Relaxed structures from a DFT study of interstitial H in amorphous In-Sn oxide (In:Sn = 1:1)

They can include metastable forms and reference structures, such as a clean host or a free molecule. Learned potentials proposed many of the starting structures, and made any amorphous part.

A periodic cell (HIn28O98Sn28, charge +1), relaxed in r2SCAN:
155
Lattice="12.6706 0 0 0 12.6706 0 0 0 12.6706" pbc="T T T"
Sn 12.408 1.351 0.184
O 1.66 1.819 0.207
O 4.056 3.731 0.236
O 8.677 4.011 0.225
In 12.583 6.643 0.168
In 1.937 3.897 0.337
O 11.16 10.033 0.323
O 8.963 11.471 0.306
O 6.778 0.997 0.428
O 10.648 2.213 0.44
In 0.634 10.314 0.358
Sn 3.045 7.64 0.528
In 8.674 1.792 0.627
O 2.275 11.537 0.646
O 12.602 4.557 0.755
O 1.145 8.235 0.842
O 6.3 9.514 0.796
O 4.835 11.812 0.921
In 4.78 1.532 1.08
In 6.999 11.589 1.065
Sn 6.579 7.531 1.156
In 9.935 8.027 1.295
O 6.42 5.401 1.419
O 11.986 12.583 1.552
O 3.579 9.278 1.73
Sn 10.406 11.324 1.804
Sn 4.624 4.694 1.925
O 3.478 6.368 2.029
O 8.308 6.952 2.003
O 11.64 7.328 1.98
Sn 8.265 4.697 2.141
O 12.534 2.363 2.296
Sn 3.363 11.486 2.34
O 9.554 0.473 2.375
O 8.157 2.706 2.507
O 5.37 2.927 2.527
O 2.47 3.924 2.534
O 0.479 10.212 2.473
O 3.404 0.819 2.586
O 9.555 9.697 2.57
Sn 12.368 4.297 2.843
O 10.412 4.683 3.011
O 7.035 12.503 3.022
O 5.854 7.722 3.071
In 0.527 8.175 3.054
O 0.702 6.002 3.178
Sn 11.45 1.011 3.372
O 5.001 10.646 3.37
Sn 4.232 8.758 3.59
In 2.084 2.097 3.725
O 11.102 11.604 3.839
Sn 2.548 5.713 3.869
Sn 8.366 1.279 3.967
O 4.478 5.092 4.003
O 7.869 5.256 4.03
O 2.528 7.806 4.014
O 0.634 0.559 4.144
O 2.511 10.932 4.173
Sn 0.447 11.194 4.216
In 7.556 7.402 4.274
Sn 6.59 11.194 4.487
O 10.186 1.844 4.63
In 5.37 3.218 4.578
O 0.612 3.538 4.555
In 9.915 9.513 4.609
O 7.708 9.579 4.644
O 12.266 9.207 4.737
O 9.582 7.429 4.766
In 9.864 5.372 4.929
O 7.295 2.582 5.173
O 3.584 2.446 5.257
O 4.718 9.179 5.518
O 7.964 12.461 5.45
O 1.83 5.814 5.766
H 5.889 5.299 5.956
O 5.429 11.849 6.004
O 0.239 11.429 6.238
O 6.795 7.172 6.259
In 3.432 10.759 6.254
O 5.662 4.466 6.418
O 11.26 4.889 6.416
In 0.606 4.208 6.598
O 1.837 9.194 6.593
O 10.367 9.762 6.582
O 8.657 4.86 6.669
Sn 12.434 9.515 6.746
O 2.919 12.647 6.851
Sn 7.466 3.223 7.142
In 3.808 1.75 7.212
Sn 2.024 7.285 7.219
Sn 5.518 8.536 7.243
Sn 6.927 12.481 7.248
O 4.072 7.056 7.276
O 6.176 1.707 7.419
O 1.352 2.39 7.491
In 1.017 0.249 7.56
O 12.604 7.675 7.691
O 6.885 10.116 7.676
Sn 7.742 6.304 7.819
In 4.236 5.098 8.004
O 9.275 2.709 8.084
Sn 10.348 4.514 8.222
O 2.044 5.465 8.212
O 4.156 9.846 8.195
O 8.766 12.376 8.152
In 9.628 10.484 8.326
O 4.018 3.167 8.62
O 12.253 4.011 8.636
O 9.55 6.491 8.627
O 11.797 10.055 8.649
O 7.046 4.585 8.673
O 6.471 7.521 8.769
O 11.933 0.567 8.854
O 1.483 11.199 8.888
O 6.118 12.366 9.113
O 2.005 8.051 9.285
In 9.843 1.027 9.408
Sn 0.754 2.646 9.566
O 1.905 1.051 9.72
Sn 12.475 8.297 9.689
Sn 2.779 9.875 9.749
Sn 6.53 10.482 9.666
O 8.42 9.879 9.913
Sn 12.451 11.55 9.977
O 4.237 5.58 10.1
O 9.823 4.465 10.252
In 2.043 5.922 10.257
O 10.437 11.591 10.368
O 10.654 8.545 10.501
In 5.672 6.992 10.647
O 5.459 9.118 10.597
In 4.159 3.314 10.743
O 2.016 3.808 10.728
O 0.061 6.593 10.667
O 6.161 2.918 10.772
In 7.816 4.028 10.789
In 9.41 6.878 10.836
O 3.698 11.319 10.784
In 6.419 0.851 10.944
O 8.55 1.62 10.934
O 0.591 9.797 10.895
O 12.111 2.526 11.099
O 7.484 6.116 11.125
O 6.455 11.401 11.517
In 2.505 0.243 11.588
Sn 9.634 10.104 11.557
O 4.309 1.31 11.676
O 3.17 9.004 11.71
O 0.295 12.352 11.731
In 10.804 4.056 12.109
Sn 4.754 10.245 12.236
O 8.717 8.458 12.335
O 2.119 6.021 12.363
O 10.543 6.162 12.434
O 5.01 7.195 12.633

A periodic cell (HIn28O98Sn28, charge +1), relaxed in HSE06:
155
Lattice="12.6706 0 0 0 12.6706 0 0 0 12.6706" pbc="T T T"
In 12.578 6.644 0.15
Sn 12.403 1.359 0.179
O 1.653 1.816 0.245
O 10.586 2.111 0.217
O 4.027 3.733 0.251
In 1.915 3.893 0.319
O 8.679 4.016 0.256
O 11.186 10.069 0.315
O 8.961 11.424 0.315
O 6.789 0.985 0.43
In 0.647 10.314 0.367
Sn 3.038 7.644 0.548
In 8.652 1.818 0.664
O 2.275 11.536 0.658
O 12.607 4.575 0.771
O 1.143 8.232 0.842
O 6.303 9.486 0.794
O 4.847 11.776 0.923
In 4.788 1.525 1.078
In 7.005 11.576 1.054
Sn 6.485 7.521 1.256
In 9.9 8.048 1.327
O 6.377 5.403 1.484
O 11.976 12.594 1.536
O 3.575 9.258 1.77
Sn 10.413 11.341 1.791
Sn 4.576 4.674 1.939
O 11.626 7.347 1.932
O 3.457 6.356 2.038
O 8.261 6.976 1.977
Sn 8.244 4.711 2.149
O 12.366 2.392 2.23
Sn 3.375 11.476 2.335
O 9.554 0.485 2.364
O 8.149 2.72 2.53
O 5.337 2.92 2.534
O 2.433 3.919 2.54
O 0.49 10.207 2.478
O 3.425 0.803 2.576
O 9.609 9.716 2.59
Sn 12.348 4.303 2.834
O 10.405 4.71 3.027
In 0.495 8.177 3.045
O 7.061 12.474 3.014
O 0.664 6.007 3.215
O 5.813 7.737 3.152
Sn 11.443 1.008 3.366
O 4.994 10.644 3.395
Sn 4.185 8.782 3.642
In 2.124 2.092 3.724
O 11.127 11.629 3.824
Sn 2.514 5.72 3.876
Sn 8.365 1.273 3.967
O 4.422 5.064 4.007
O 7.873 5.294 4.021
O 2.499 7.796 4.019
O 0.65 0.576 4.071
O 2.519 10.937 4.166
Sn 0.462 11.211 4.199
In 7.54 7.423 4.322
O 0.591 3.504 4.519
Sn 6.59 11.197 4.485
O 10.176 1.81 4.629
In 5.362 3.226 4.581
In 9.922 9.517 4.626
O 7.718 9.598 4.633
O 12.27 9.228 4.734
O 9.572 7.446 4.752
In 9.852 5.397 4.931
O 7.277 2.584 5.157
O 3.604 2.41 5.255
O 7.939 12.48 5.443
O 4.691 9.179 5.554
O 1.815 5.786 5.784
H 5.871 5.3 5.974
O 5.451 11.819 6.02
O 0.285 11.448 6.221
O 6.801 7.181 6.293
In 3.432 10.766 6.286
O 5.645 4.47 6.429
O 11.236 4.874 6.405
In 0.57 4.177 6.555
O 1.841 9.187 6.59
O 10.396 9.778 6.586
O 8.637 4.863 6.655
Sn 12.46 9.539 6.734
O 2.937 12.654 6.889
Sn 7.476 3.209 7.113
In 3.809 1.765 7.219
Sn 2.014 7.283 7.224
Sn 6.931 12.472 7.249
O 4.054 7.051 7.262
Sn 5.495 8.524 7.274
O 6.199 1.693 7.41
O 1.365 2.402 7.485
In 1.031 0.263 7.59
O 12.619 7.704 7.689
O 6.846 10.071 7.708
Sn 7.719 6.265 7.844
O 9.288 2.686 8.007
In 4.219 5.11 8.022
O 8.776 12.329 8.114
Sn 10.339 4.484 8.205
O 2.058 5.5 8.246
O 4.128 9.834 8.211
In 9.681 10.47 8.349
O 4.042 3.173 8.626
O 12.252 3.989 8.595
O 9.527 6.433 8.639
O 11.844 10.078 8.634
O 7.069 4.523 8.659
O 6.425 7.457 8.772
O 11.915 0.556 8.854
O 1.494 11.231 8.914
O 6.159 12.353 9.12
In 9.813 1.013 9.347
O 2.007 8.086 9.287
Sn 0.797 2.702 9.564
O 1.893 1.082 9.729
Sn 12.504 8.321 9.678
Sn 6.562 10.478 9.679
Sn 2.774 9.893 9.762
O 8.445 9.897 9.916
Sn 12.46 11.568 9.984
O 4.263 5.597 10.109
O 9.831 4.357 10.214
In 2.078 5.962 10.277
O 10.668 8.555 10.433
O 10.456 11.572 10.359
O 5.495 9.114 10.602
O 2.066 3.839 10.716
O 0.106 6.639 10.669
In 5.704 6.989 10.685
O 8.504 1.6 10.838
In 4.18 3.333 10.757
In 7.833 4.004 10.76
In 9.429 6.897 10.83
O 3.686 11.315 10.808
In 6.426 0.857 10.942
O 6.162 2.933 10.859
O 0.6 9.818 10.897
O 12.241 2.628 11.143
O 7.522 6.094 11.056
O 6.448 11.401 11.518
In 2.5 0.259 11.597
Sn 9.678 10.102 11.552
O 4.309 1.312 11.689
O 3.201 8.998 11.728
O 0.307 12.383 11.719
In 10.814 4.034 12.075
Sn 4.774 10.238 12.222
O 8.803 8.46 12.307
O 2.125 6.03 12.372
O 10.575 6.114 12.36
O 5.002 7.182 12.655

A periodic cell (HIn28O98Sn28, charge +1), relaxed in r2SCAN:
155
Lattice="12.6706 0 0 0 12.6706 0 0 0 12.6706" pbc="T T T"
In 12.541 6.651 0.146
Sn 12.382 1.349 0.154
O 1.631 1.825 0.194
O 3.998 3.677 0.178
O 8.627 4 0.246
In 1.876 3.893 0.255
O 11.193 10.058 0.325
In 0.649 10.329 0.338
O 8.98 11.468 0.324
O 6.776 0.986 0.442
O 10.649 2.251 0.487
Sn 3.008 7.639 0.529
In 8.68 1.768 0.639
O 2.286 11.552 0.639
O 12.577 4.564 0.747
O 1.114 8.233 0.831
O 6.273 9.466 0.845
O 4.851 11.804 0.929
In 4.809 1.534 1.088
In 7.014 11.563 1.08
Sn 6.461 7.492 1.22
In 9.86 8.018 1.31
O 6.349 5.389 1.456
O 12 12.605 1.545
O 3.564 9.275 1.729
Sn 4.527 4.661 1.822
Sn 10.436 11.325 1.815
O 11.59 7.351 1.946
O 3.453 6.361 2.041
O 8.219 6.974 2.033
Sn 8.213 4.662 2.152
O 12.561 2.384 2.301
Sn 3.371 11.513 2.328
O 9.576 0.468 2.384
O 8.13 2.676 2.525
O 0.488 10.239 2.46
O 3.419 0.841 2.571
O 5.338 3 2.558
O 2.579 3.98 2.591
O 9.593 9.703 2.59
Sn 12.296 4.293 2.833
O 10.345 4.687 3.012
In 0.462 8.202 3.023
O 7.057 12.499 3.024
O 0.621 6.012 3.11
O 5.716 7.63 3.18
Sn 11.498 1.013 3.368
O 5.019 10.658 3.354
Sn 4.143 8.838 3.631
In 2.154 2.125 3.773
Sn 2.432 5.735 3.837
O 11.146 11.629 3.843
Sn 8.414 1.249 3.992
O 7.774 5.231 4.031
H 5.055 6.081 4.01
O 2.459 7.816 3.978
O 0.698 0.57 4.127
O 4.513 5.266 4.07
O 2.551 10.89 4.154
Sn 0.483 11.203 4.215
In 7.548 7.422 4.284
O 0.668 3.615 4.525
Sn 6.594 11.202 4.487
O 10.239 1.857 4.616
In 5.556 3.381 4.603
In 9.915 9.499 4.628
O 7.703 9.575 4.594
O 9.581 7.404 4.728
O 12.273 9.223 4.731
In 9.806 5.342 4.948
O 3.711 2.522 5.191
O 7.377 2.515 5.215
O 4.686 9.214 5.542
O 8.014 12.393 5.454
O 1.806 5.845 5.738
O 5.452 11.866 6.021
O 0.317 11.437 6.236
O 6.848 7.291 6.273
In 3.429 10.792 6.316
O 11.225 4.873 6.413
O 5.706 4.236 6.522
In 0.573 4.256 6.612
O 1.868 9.191 6.586
O 10.398 9.754 6.587
O 8.635 4.86 6.688
Sn 12.474 9.525 6.738
O 2.966 0.058 6.798
In 4.12 1.714 7.077
Sn 7.405 3.233 7.182
Sn 2.06 7.282 7.221
O 4.093 7.027 7.256
Sn 5.505 8.537 7.252
Sn 7 12.379 7.277
O 6.269 1.596 7.489
O 1.158 2.422 7.49
In 1.081 0.305 7.562
O 12.634 7.68 7.682
O 6.892 10.119 7.691
Sn 7.691 6.302 7.798
In 4.292 5.007 7.91
O 9.245 2.72 8.115
Sn 10.301 4.53 8.239
O 2.057 5.443 8.166
O 4.16 9.845 8.217
O 8.832 12.347 8.153
In 9.691 10.465 8.357
O 3.911 3.076 8.575
O 9.5 6.504 8.633
O 11.846 10.059 8.639
O 12.211 4.128 8.707
O 7.054 4.619 8.744
O 11.92 0.565 8.834
O 6.455 7.534 8.788
O 1.527 11.213 8.855
O 6.177 12.309 9.155
O 2.036 8.035 9.281
In 9.846 1.039 9.412
Sn 0.684 2.661 9.531
O 1.82 1.048 9.73
Sn 12.5 8.292 9.678
Sn 6.561 10.429 9.706
Sn 2.774 9.872 9.769
O 8.456 9.858 9.921
Sn 12.49 11.578 9.945
O 4.238 5.52 10.04
In 2.059 5.896 10.218
O 9.764 4.478 10.273
O 10.475 11.575 10.364
O 10.687 8.545 10.492
In 5.634 6.955 10.639
O 5.454 9.091 10.631
In 4.134 3.243 10.662
O 1.979 3.792 10.698
O 0.088 6.597 10.665
O 6.153 2.887 10.76
In 7.76 4.072 10.818
In 9.376 6.908 10.824
O 3.701 11.316 10.796
O 0.641 9.809 10.865
In 6.444 0.821 10.953
O 8.565 1.562 10.975
O 12.05 2.51 11.079
O 7.45 6.152 11.213
In 2.501 0.251 11.577
Sn 9.68 10.115 11.564
O 6.471 11.356 11.561
O 4.316 1.284 11.677
O 3.158 9.009 11.727
O 0.292 12.34 11.731
In 10.76 4.062 12.097
O 2.118 6.008 12.348
O 8.744 8.491 12.317
Sn 4.749 10.238 12.252
O 10.508 6.16 12.419
O 4.947 7.143 12.636

A periodic cell (HIn28O98Sn28, charge +1), relaxed in HSE06:
155
Lattice="12.6706 0 0 0 12.6706 0 0 0 12.6706" pbc="T T T"
In 1.776 3.849 0.084
In 12.543 6.657 0.113
Sn 12.38 1.353 0.198
O 3.896 3.677 0.212
O 1.643 1.787 0.338
O 8.699 3.989 0.31
O 11.211 10.088 0.316
O 8.973 11.406 0.342
O 6.802 0.982 0.443
In 0.658 10.322 0.356
Sn 3.002 7.638 0.538
In 8.672 1.798 0.726
O 2.28 11.545 0.663
O 12.61 4.615 0.81
O 1.114 8.224 0.836
O 6.278 9.445 0.837
O 4.858 11.774 0.924
In 4.817 1.545 1.079
In 7.013 11.561 1.061
Sn 6.377 7.49 1.313
In 9.827 8.042 1.369
O 6.299 5.389 1.512
O 11.999 12.592 1.556
Sn 4.46 4.644 1.834
O 3.565 9.247 1.763
Sn 10.442 11.345 1.804
O 11.579 7.353 1.891
O 3.417 6.352 2.046
O 8.173 6.996 2.022
O 12.15 2.434 2.146
Sn 8.194 4.685 2.171
Sn 3.391 11.508 2.323
O 9.58 0.493 2.374
O 0.478 10.217 2.47
O 3.474 0.823 2.584
O 8.129 2.696 2.57
O 5.308 3.004 2.559
O 9.652 9.726 2.62
O 2.58 3.989 2.731
Sn 12.261 4.315 2.832
O 10.319 4.734 3.03
In 0.421 8.191 3.024
O 7.085 12.467 3.016
O 0.563 6.02 3.238
O 5.683 7.652 3.246
Sn 11.476 1.016 3.394
O 5.011 10.651 3.372
Sn 4.097 8.859 3.676
In 2.232 2.111 3.8
O 11.162 11.656 3.847
Sn 2.422 5.753 3.854
O 0.717 0.598 4.015
Sn 8.396 1.239 4.008
O 7.768 5.274 4.032
H 5.052 6.097 4.007
O 2.436 7.811 4.004
O 4.505 5.291 4.079
O 2.552 10.899 4.138
Sn 0.491 11.224 4.191
In 7.528 7.44 4.333
O 0.542 3.476 4.463
Sn 6.59 11.199 4.48
In 5.53 3.409 4.601
O 7.71 9.589 4.587
O 10.206 1.799 4.656
O 9.569 7.432 4.707
O 12.276 9.251 4.734
In 9.915 9.511 4.657
In 9.79 5.383 4.949
O 3.738 2.488 5.221
O 7.337 2.518 5.186
O 7.981 12.402 5.449
O 4.67 9.215 5.57
O 1.81 5.764 5.761
O 5.464 11.831 6.025
O 0.362 11.471 6.218
O 6.865 7.302 6.316
In 3.438 10.794 6.346
O 11.205 4.869 6.394
In 0.518 4.185 6.532
O 5.699 4.242 6.526
O 1.873 9.189 6.582
O 10.423 9.764 6.603
O 8.616 4.873 6.666
Sn 12.499 9.56 6.727
O 2.997 0.055 6.849
In 4.152 1.712 7.107
Sn 7.406 3.22 7.131
O 4.074 7.031 7.227
Sn 2.043 7.275 7.213
Sn 5.487 8.523 7.282
Sn 6.992 12.349 7.278
O 6.291 1.573 7.469
O 1.204 2.428 7.477
In 1.112 0.321 7.61
O 12.646 7.716 7.671
O 6.85 10.088 7.723
Sn 7.671 6.255 7.827
In 4.274 5.022 7.909
O 9.261 2.69 7.976
O 8.832 12.268 8.108
Sn 10.289 4.485 8.203
O 2.083 5.491 8.201
O 4.136 9.839 8.235
In 9.73 10.421 8.397
O 3.991 3.083 8.589
O 12.202 4.066 8.641
O 11.896 10.097 8.624
O 7.092 4.532 8.726
O 9.482 6.424 8.655
O 6.419 7.471 8.789
O 11.904 0.629 8.908
O 1.523 11.265 8.897
O 6.184 12.301 9.154
In 9.781 1.029 9.303
O 2.032 8.09 9.272
Sn 0.745 2.728 9.525
Sn 12.525 8.326 9.662
Sn 6.576 10.436 9.721
O 1.818 1.094 9.757
Sn 2.765 9.903 9.782
O 8.457 9.864 9.94
O 4.288 5.561 10.033
Sn 12.48 11.61 9.971
O 9.81 4.304 10.214
In 2.128 5.983 10.223
O 10.685 8.557 10.406
O 10.478 11.54 10.351
O 2.098 3.85 10.613
O 5.49 9.085 10.638
O 8.429 1.601 10.74
In 4.18 3.302 10.678
O 0.141 6.653 10.651
In 5.701 6.944 10.685
In 7.818 3.986 10.757
In 9.406 6.909 10.819
O 3.682 11.318 10.828
In 6.422 0.844 10.946
O 0.639 9.839 10.873
O 6.138 2.946 10.982
O 7.516 6.083 11.128
O 12.433 2.821 11.297
In 2.492 0.272 11.611
Sn 9.71 10.101 11.566
O 6.456 11.369 11.559
O 4.308 1.292 11.69
O 3.182 9.004 11.739
O 0.304 12.392 11.727
In 10.788 4.012 12.06
Sn 4.767 10.226 12.24
O 2.125 6.018 12.334
O 10.567 6.087 12.319
O 8.832 8.464 12.307
O 10.519 1.958 12.601
O 4.948 7.138 12.654

A periodic cell (HIn28O98Sn28, charge -1), relaxed in r2SCAN:
155
Lattice="12.6706 0 0 0 12.6706 0 0 0 12.6706" pbc="T T T"
O 1.626 1.776 0.119
Sn 12.374 1.356 0.184
O 4.055 3.704 0.151
In 1.907 3.845 0.223
O 8.587 3.98 0.204
In 12.608 6.627 0.168
O 11.152 10.011 0.339
In 0.617 10.335 0.349
O 6.762 0.979 0.43
O 8.958 11.444 0.357
O 10.627 2.244 0.483
Sn 3.03 7.664 0.54
In 8.67 1.743 0.622
O 2.284 11.513 0.642
O 12.606 4.553 0.7
O 6.324 9.485 0.703
O 1.121 8.263 0.828
O 4.839 11.799 0.928
Sn 6.593 7.472 1.021
In 4.774 1.532 1.067
In 6.984 11.56 1.083
In 9.925 7.944 1.313
O 6.229 5.374 1.456
O 11.948 12.607 1.553
O 3.651 9.279 1.712
O 8.304 6.773 1.842
Sn 4.398 4.613 1.934
Sn 10.425 11.293 1.853
O 11.641 7.264 1.991
Sn 8.036 4.637 2.078
O 3.521 6.459 2.081
O 12.568 2.363 2.272
O 2.375 3.788 2.312
Sn 3.364 11.46 2.348
O 9.533 0.457 2.374
O 3.399 0.799 2.538
O 8.146 2.672 2.497
O 5.354 2.937 2.528
O 0.37 10.288 2.462
O 9.613 9.63 2.596
Sn 12.611 4.307 2.849
O 6.041 7.854 2.932
In 0.433 8.245 3.023
O 7.021 12.467 3.044
O 10.662 4.609 3.09
O 0.889 6.051 3.1
Sn 11.443 1.069 3.356
O 4.985 10.626 3.376
Sn 4.319 8.678 3.613
In 2.17 2.099 3.741
O 2.337 8.17 3.91
O 11.077 11.654 3.866
Sn 8.361 1.235 3.977
O 4.215 4.899 3.984
O 7.883 5.208 3.988
Sn 2.658 6.148 4.022
O 0.615 0.613 4.153
In 7.558 7.356 4.244
O 2.476 11.074 4.191
Sn 0.423 11.256 4.231
Sn 6.552 11.171 4.526
O 10.168 1.835 4.638
In 5.429 3.306 4.609
O 0.777 3.565 4.596
H 4.34 7.117 4.588
O 7.711 9.579 4.643
O 9.585 7.384 4.699
In 9.886 9.489 4.657
O 12.228 9.268 4.761
In 9.912 5.303 4.867
O 3.716 2.28 5.225
O 7.312 2.508 5.184
O 4.809 9.37 5.548
O 8.013 12.382 5.454
O 1.68 6.055 5.772
O 5.44 11.986 6.023
O 6.851 7.303 6.24
In 3.407 10.81 6.25
O 0.265 11.473 6.271
O 11.259 4.889 6.442
O 5.691 4.252 6.5
In 0.609 4.292 6.615
O 8.663 4.877 6.637
O 1.853 9.242 6.644
O 10.359 9.724 6.629
Sn 12.448 9.555 6.763
O 2.969 12.669 6.969
In 4.181 1.619 7.131
Sn 7.418 3.277 7.13
Sn 5.519 8.565 7.232
O 4.092 7.065 7.301
Sn 2.051 7.339 7.301
Sn 7.022 12.41 7.268
O 6.333 1.636 7.531
O 1.081 2.433 7.524
In 1.061 0.311 7.613
Sn 7.719 6.324 7.743
O 12.623 7.717 7.734
O 6.916 10.159 7.681
In 4.289 4.997 7.891
O 9.254 2.754 8.123
Sn 10.318 4.551 8.243
O 2.075 5.439 8.163
O 4.167 9.867 8.203
O 8.833 12.353 8.175
In 9.647 10.448 8.392
O 3.912 3.056 8.565
O 9.508 6.513 8.623
O 7.077 4.662 8.715
O 11.803 10.073 8.662
O 12.214 4.188 8.771
O 6.502 7.566 8.76
O 11.88 0.541 8.86
O 1.49 11.196 8.919
O 6.133 12.34 9.118
O 2.049 8.038 9.319
In 9.842 1.053 9.42
Sn 0.659 2.679 9.553
O 1.775 1.046 9.736
Sn 12.459 8.306 9.715
Sn 6.513 10.465 9.685
Sn 2.805 9.883 9.755
O 4.243 5.516 10.008
O 8.397 9.858 9.954
Sn 12.442 11.562 9.984
In 2.064 5.902 10.228
O 9.757 4.524 10.302
O 10.428 11.555 10.404
O 10.62 8.538 10.48
In 5.613 6.979 10.574
O 5.394 9.114 10.57
O 6.163 2.884 10.681
In 4.144 3.255 10.662
O 1.984 3.8 10.683
O 0.095 6.607 10.675
In 7.751 4.083 10.803
In 9.368 6.873 10.832
O 3.709 11.331 10.791
In 6.427 0.826 10.939
O 0.563 9.792 10.901
O 8.555 1.553 10.971
O 12.021 2.508 11.089
O 7.412 6.178 11.258
O 6.45 11.39 11.524
In 2.485 0.227 11.567
O 4.305 1.286 11.647
Sn 9.624 10.095 11.596
O 3.127 9.034 11.717
O 0.257 12.322 11.76
In 10.759 4.08 12.152
O 2.155 6.029 12.349
Sn 4.734 10.229 12.26
O 10.547 6.191 12.422
O 8.721 8.445 12.361
O 4.962 7.202 12.562

A periodic cell (HIn28O98Sn28, charge -1), relaxed in HSE06:
155
Lattice="12.6706 0 0 0 12.6706 0 0 0 12.6706" pbc="T T T"
O 1.633 1.762 0.143
Sn 12.379 1.364 0.187
O 4.02 3.707 0.168
In 1.876 3.831 0.192
O 8.562 3.988 0.214
In 12.602 6.63 0.156
O 11.179 10.058 0.326
O 6.766 0.973 0.431
O 10.594 2.197 0.354
In 0.627 10.345 0.354
O 8.957 11.407 0.357
In 8.652 1.77 0.627
Sn 3.02 7.669 0.557
O 12.614 4.572 0.707
O 6.324 9.461 0.722
O 2.293 11.507 0.653
O 1.119 8.267 0.818
O 4.853 11.761 0.936
In 4.777 1.525 1.067
In 6.994 11.555 1.067
Sn 6.468 7.476 1.152
In 9.88 7.948 1.326
O 6.156 5.383 1.526
O 11.931 12.614 1.536
O 8.235 6.792 1.777
O 3.65 9.254 1.755
Sn 10.422 11.304 1.836
O 11.626 7.304 1.941
Sn 4.319 4.595 1.952
Sn 7.971 4.646 2.058
O 3.496 6.454 2.094
O 12.477 2.373 2.23
O 2.3 3.758 2.295
Sn 3.376 11.449 2.347
O 9.525 0.467 2.357
O 3.417 0.783 2.531
O 8.125 2.688 2.494
O 5.308 2.938 2.528
O 0.389 10.29 2.464
O 9.651 9.64 2.601
Sn 12.655 4.295 2.846
O 5.996 7.858 3.048
In 0.411 8.252 3.008
O 7.039 12.446 3.027
O 10.736 4.628 3.133
O 0.874 6.062 3.133
Sn 11.433 1.061 3.339
O 4.973 10.621 3.415
In 2.186 2.078 3.744
Sn 4.261 8.7 3.671
O 11.092 11.666 3.842
O 7.923 5.252 3.946
O 2.297 8.181 3.923
Sn 8.353 1.243 3.962
O 4.117 4.845 3.986
O 0.616 0.616 4.099
Sn 2.632 6.172 4.055
O 2.48 11.081 4.186
Sn 0.432 11.266 4.217
In 7.558 7.372 4.308
Sn 6.567 11.176 4.51
O 10.156 1.81 4.617
In 5.385 3.293 4.607
O 0.794 3.538 4.59
H 4.264 7.093 4.625
O 7.731 9.597 4.643
O 9.587 7.399 4.688
In 9.905 9.491 4.66
O 12.235 9.289 4.759
In 9.925 5.321 4.856
O 7.288 2.527 5.145
O 3.72 2.224 5.222
O 7.985 12.415 5.439
O 4.76 9.33 5.585
O 1.672 6.038 5.809
O 5.462 11.924 6.027
O 6.854 7.308 6.278
In 3.411 10.814 6.273
O 0.3 11.488 6.257
O 11.239 4.871 6.443
O 5.649 4.226 6.495
In 0.583 4.269 6.595
O 8.636 4.884 6.61
O 10.386 9.736 6.627
O 1.857 9.239 6.653
Sn 12.472 9.575 6.754
O 2.996 0.001 7
Sn 7.402 3.273 7.085
In 4.172 1.645 7.151
O 4.083 7.063 7.315
Sn 2.048 7.34 7.319
Sn 5.502 8.559 7.268
Sn 7.017 12.394 7.261
O 6.329 1.619 7.484
O 1.116 2.438 7.528
In 1.082 0.32 7.63
O 12.637 7.747 7.738
O 6.877 10.136 7.706
Sn 7.707 6.295 7.765
In 4.288 5.009 7.916
O 9.238 2.739 8.062
O 8.841 12.317 8.129
Sn 10.307 4.515 8.231
O 2.091 5.466 8.202
O 4.147 9.857 8.225
In 9.698 10.444 8.401
O 3.945 3.068 8.59
O 9.493 6.452 8.634
O 11.846 10.104 8.648
O 12.207 4.15 8.734
O 7.071 4.614 8.679
O 6.482 7.529 8.763
O 11.874 0.56 8.874
O 1.501 11.227 8.937
O 6.186 12.338 9.13
O 2.051 8.069 9.326
In 9.809 1.041 9.359
Sn 0.694 2.707 9.553
O 1.775 1.062 9.745
Sn 12.491 8.328 9.709
Sn 6.55 10.467 9.697
Sn 2.797 9.902 9.767
O 8.429 9.888 9.947
O 4.274 5.535 10.027
Sn 12.456 11.587 9.986
In 2.098 5.93 10.25
O 9.771 4.425 10.272
O 10.641 8.549 10.413
O 10.452 11.546 10.389
In 5.65 6.984 10.608
O 5.441 9.117 10.58
O 6.171 2.893 10.742
In 4.168 3.276 10.685
O 2.024 3.819 10.672
O 0.133 6.645 10.68
In 7.769 4.074 10.767
In 9.39 6.895 10.825
O 3.702 11.329 10.809
In 6.437 0.831 10.943
O 8.539 1.518 10.918
O 0.583 9.814 10.896
O 12.141 2.59 11.138
O 7.458 6.149 11.158
O 6.446 11.388 11.531
In 2.489 0.238 11.574
Sn 9.673 10.1 11.584
O 4.311 1.29 11.662
O 3.166 9.03 11.732
O 0.27 12.343 11.753
In 10.776 4.068 12.127
Sn 4.757 10.226 12.245
O 8.806 8.459 12.317
O 2.164 6.039 12.357
O 10.564 6.157 12.369
O 4.956 7.195 12.58
